DFT results

crystal	space group	case	functional	remark	result	experiment
CuGeO3	P-1	-	r2SCAN+U+rVV10	-	mass per unit volume 5.68 g cm⁻³; formation energy ΔE_cp relative to the most competing phases 132 meV/atom	CuGeO3 (Pmma): density = 5.11 g/cm³
TaHf2LuC4	R-3m	-	DFT (r2SCAN)	the magnetic order is undecided	net magnetic moment μ 0.00 μB/atom	-
Al2Nb3C (211)	P4132	-	DFT (r2SCAN)	-	surface formation energy 2.53 J m-2	-
Hg3Te2F2	I213	-	hybrid DFT (HSE06)	-	theoretical E_g^dir 2.70 eV	-
Mg2Sb3I	C2/c	-	r2SCAN+rVV10	-	net magnetic moment μ 0.00 μB/atom	-
Ga5CoHf	P4/mmm	hydrogen in an interstitial position (H(i))	DFT (r2SCAN)	-	H binding energy (one added atom) -0.84 eV; relaxation volume Ω_rel of an interstitial hydrogen atom 3.0 Å3; change in total magnetization of the cell upon insertion of one H atom 0.00 μB	-
Si4O7Te	P-3m1	-	DFT (r2SCAN)	-	net magnetic moment μ 0.00 μB/atom	-
Ba2Cs2Te3	I213	-	r2SCAN+rVV10	-	mass per unit volume 5.03 g cm⁻³; formation energy ΔE_cp relative to the most competing phases 60 meV/atom; atomization energy per atom 3.62 eV atom⁻¹	-
CdAl2S4 (cadmium thioaluminate)	Pnma	-	DFT (r2SCAN)	-	theoretical E_g^dir 2.74 eV	CdAl2S4 (tetragonal, I-4): band gap = 4.2 eV (approximate)
chalcopyrite BeGeP2	-	-	DFT (r2SCAN)	-	modulus of rigidity (G) 71 GPa; tensile modulus 169 GPa	-
Cu(HSO4)2 (copper(II) bisulfate)	P21/c	(11-2) facet	r2SCAN+U+rVV10	perhaps lowered by a distortion	surface formation energy 0.46 J m-2	-
IrTiGe	F-43m	-	a learned potential, on slabs that it relaxed and DFT didn't	-	area-weighted surface energy of the Wulff shape (MLIP-relaxed slabs, no DFT relaxation) 1.81 J m-2; percentage area of the dominant form in the equilibrium habit, from slabs optimised with a machine-learned interatomic potential and not DFT 59 %; Wulff shape flatness (MLIP-relaxed slabs, no DFT relaxation) 1; elongation of the Wulff polyhedron based on surface slabs relaxed by a machine-learned force field instead of DFT 1; Wulff particle sphericity Ψ (surface slabs relaxed by a machine-learning force field, not DFT) 0.97	-
ordered Mg0.75Cd0.125Zn0.125O	Fm-3m	-	hybrid DFT (HSE06)	-	theoretical band gap in the presence of spin-orbit coupling 3.48 eV; mass per unit volume 4.72 g cm⁻³; formation energy ΔE_cp relative to the most competing phases 74 meV/atom	-
KGd2H2Se2	P63/mmc	-	DFT (r2SCAN)	-	mass per unit volume 5.55 g cm⁻³; atomization energy per atom 4.08 eV atom⁻¹; DOS at the Fermi level 0.277 per eV per atom	-
PtRbCsGe2 (010)	P-1	-	r2SCAN+rVV10	-	work function 1.52 eV	-
Cu2NiFeS4	P-42m	spins: c	r2SCAN with spin-orbit coupling	-	r2SCAN Weyl node separation Δk for the nodes nearest E_F 0.00 Å⁻¹	-
Pt4BeGe2Si	P21	-	DFT-PBEsol	-	theoretical electronic band gap 0.00 eV	-
BiICl4 (010)	C2/c	-	r2SCAN+D4	-	ionisation energy 7.11 eV	-
InScO3 (0001)	R3c	-	DFT (r2SCAN)	-	surface formation energy 1.55 J m-2	-
Be17Ca12O29	F-43m	-	DFT (r2SCAN)	-	mass per unit volume 2.57 g cm⁻³; formation energy ΔE_cp relative to the most competing phases 481 meV/atom; atomization energy per atom 5.55 eV atom⁻¹	-
TiLi3NaTeSe3	P21	-	r2SCAN+rVV10	-	cell volume per atom 24.0 Å3/atom	-
Li3OF	Pm-3m	-	hybrid DFT (HSE06)	-	theoretical E_g^dir 6.09 eV	-
ScLaGe	I4/mmm	-	DFT (r2SCAN)	-	γ (most stable face and termination) 0.63 J m-2; work function Φ for the most stable facet and termination 2.27 eV	-
half-Heusler PdHoSb	-	-	DFT (r2SCAN)	-	mass per unit volume 9.34 g cm⁻³; formation energy ΔE_cp relative to the most competing phases -159 meV/atom	-